LaCoC (P42/mmc), neutral La vacancy defect (VLa), 24-atom cell by HSE06 (remark: doubtful) => near-Fermi-level density of states (DOS, window half-width ≈ 0.4 eV) 0.376 states/eV per atom